With r²SCAN+U, we obtain for SrMnO2Br (Cmcm) a me* (DOS) of 10 m_e, an electron effective density of states (Nc) at 300 K of 8.2e+20 cm^-3, a CB1–CB2 separation within the CBM spin channel of 0.00 eV, a hole effective mass mh* of 6.1 m_e, a m*_DOS,h of 12 m_e and a NV (300 K) of 1e+21 cm^-3. With r²SCAN+rVV10, we obtain for CsPrCdTe3 (Cmcm) a me* (DOS) of 0.81 m_e, an electron effective density of states (Nc) at 300 K of 1.8e+19 cm^-3, a splitting between the lowest and second-lowest conduction bands of 0.14 eV, a hole effective mass mh* of 0.52 m_e, a m*_DOS,h of 0.80 m_e and a NV (300 K) of 1.8e+19 cm^-3.